DFT results

We ran DFT-r2SCAN on the (211) surface of AgCuZnSiS4 (I-4) and found that its E_surf is 0.52 J/m^2.